Simulation summary

Calculations on a neutral Si vacancy (site 1 of 3) in La2Pt3GaSi4 (P-4m2) (30-atom cell, from the pure elements) with DFT-PBEsol yield a formation enthalpy of 2.25 eV.

With r2SCAN+D3(BJ)-ATM, we obtain for a neutral O interstitial defect (Oᵢ) in monoclinic BaSr₂Zn (#12) (pure-element reservoirs, 32-atom supercell) a formation enthalpy of -5.48 eV.

Calculations on neutral antisite Al on the Ga sublattice (Al_Ga) in monoclinic Li₃AlGa₂O₆ (#12) (pure-element reservoirs, 36-atom supercell) with DFT (LDA) (remark: doubtful: it includes the strain energy of another functional's geometry) yield a formation enthalpy of -3.13 eV.

Calculations on neutral antisite Co on the Hf sublattice (Co_Hf) in hexagonal HfCoSn (#190) (pure-element reservoirs, 36-atom supercell) with DFT (r2SCAN) (remark: doubtful) yield a formation enthalpy of 2.53 eV.

With PET-OMat-S (machine-learned potential), we obtain for a neutral vacant Al site (Va_Al) (next to 3 As and 1 P) in monoclinic Ga₃Al₃P₄As₂ (#8) (pure-element reservoirs, 36-atom supercell) a formation enthalpy of 3.86 eV.

With vdW-DF2, we obtain for a neutral Nd vacancy in NdPd3S4 (Pm-3n) (32-atom cell, from the pure elements) (remark: doubtful: it includes the strain energy of another functional's geometry) a formation enthalpy of 8.01 eV.

Calculations on neutral antisite Sr on the Cs sublattice (Sr_Cs) (14-fold site) in tetragonal Cs₂Sr₂AsSb (#99) (pure-element reservoirs, 24-atom supercell) with mBEEF (remark: doubtful: it includes the strain energy of another functional's geometry) yield a formation enthalpy of 1.18 eV.

With DFT-PBEsol, we obtain for a neutral O interstitial in Sr3GeSe4 (Pmn21) (32-atom cell, from the pure elements) a formation enthalpy of -1.31 eV.

With hybrid DFT (HSE06), we obtain for a neutral Zn-on-Pt antisite (3-fold site) in Sr3Pt4Zn4 (Immm) (33-atom cell, from the pure elements) (remark: doubtful: it includes the strain energy of another functional's geometry) a formation enthalpy of 1.12 eV.

Calculations on a neutral Cu vacancy (site 3 of 3) in CaCu12 (C2/m) (26-atom cell, Ca-rich) with hybrid DFT (HSE06) (remark: doubtful: it includes the strain energy of another functional's geometry) yield a formation enthalpy of 0.84 eV.

Calculations on a neutral vacant Ni site (Va_Ni) in hexagonal MoPt₃Ni₃ (#176) (pure-element reservoirs, 28-atom supercell) with DFT (r2SCAN) yield a formation enthalpy of 1.20 eV.

Calculations on a neutral Zn vacancy (site 8 of 8) in Zn8SSe7 (P3m1) (48-atom cell, from the pure elements) with PET-OMat-S (machine-learned potential) yield a formation enthalpy of 3.22 eV.

With hybrid DFT (HSE06), we obtain for a neutral vacant O site (Va_O) (site 2 of 2) in 4H hexagonal perovskite BaCrO₃ (pure-element reservoirs, 40-atom supercell) (remark: not the ground state; doubtful: it includes the strain energy of another functional's geometry) a formation enthalpy of 1.33 eV.

With r2SCAN+D3(BJ)-ATM, we obtain for a neutral vacant As site (Va_As) (site 4 of 4) in monoclinic Ga₂Al₂PAs₃ (#8) (pure-element reservoirs, 32-atom supercell) a formation enthalpy of 4.34 eV.

Calculations on a neutral Sn vacancy in Ag7Sn (Fm-3m) (32-atom cell, Sn-rich) with hybrid DFT (HSE06) (remark: doubtful: it includes the strain energy of another functional's geometry) yield a formation enthalpy of 1.15 eV.

Calculations on the neutral Zr self-interstitial (Zrᵢ) in hexagonal Zr₃SnTe₈ (#186) (pure-element reservoirs, 24-atom supercell) with PET-OMat-S (machine-learned potential) yield a formation enthalpy of -2.88 eV.

Calculations on neutral antisite Ga on the Zr sublattice (Ga_Zr) (site 1 of 2) in hexagonal ordered Zr₃Ga₀.₅Al₀.₅ (#187) (pure-element reservoirs, 48-atom supercell) with DFT-PBEsol yield a formation enthalpy of -0.27 eV.

Calculations on a neutral vacant Ti site (Va_Ti) in trigonal Zr₂TiS₆ (#164) (pure-element reservoirs, 36-atom supercell) with DFT (r2SCAN) (remark: doubtful: it includes the strain energy of another functional's geometry) yield a formation enthalpy of 8.09 eV.

Calculations on neutral antisite P on the Pd sublattice (P_Pd) (10-fold site) in trigonal Y₂Pd₆P₃ (#157) (pure-element reservoirs, 33-atom supercell) with DFT (LDA) (remark: doubtful: it includes the strain energy of another functional's geometry) yield a formation enthalpy of 0.44 eV.

With DFT-PBEsol, we obtain for neutral antisite Nb on the Fe sublattice (Nb_Fe) in tetragonal Nb₄FeP (#124) (pure-element reservoirs, 24-atom supercell) a formation enthalpy of 2.65 eV.

Calculations on a neutral vacant Co site (Va_Co) (site 3 of 3) in tetragonal Y₂FeCo₃Si₄ (#115) (pure-element reservoirs, 40-atom supercell) with optB86b-vdW (remark: doubtful: it includes the strain energy of another functional's geometry) yield a formation enthalpy of 1.88 eV.

Calculations on a neutral vacant C site (Va_C) (next to 4 Hf and 2 Ti) in tetragonal HfTi₂C₂N (#107) (pure-element reservoirs, 30-atom supercell) with optPBE-vdW (remark: doubtful: it includes the strain energy of another functional's geometry) yield a formation enthalpy of 0.92 eV.

With MACE-MPA-0 (machine-learned potential), we obtain for a neutral Sr-on-Zn antisite in Sr2ZnNSb (P21/m) (30-atom cell, from the pure elements) a formation enthalpy of 1.25 eV.

Calculations on a neutral vacant N site (Va_N) in trigonal In₂Al₂NP₃ (#156) (pure-element reservoirs, 32-atom supercell) with DFT-PBEsol yield a formation enthalpy of 0.66 eV.